Simulation summary

- MnAuCuAl (1 1 0) (F-43m), 8.6 Å film: TASK magnetic moment 1.11 μB/atom
- Ru$_{4}$CuAl$_{5}$ (1 1 0) (P4/m), 9.3 Å film: PBEsol work function 4.40 eV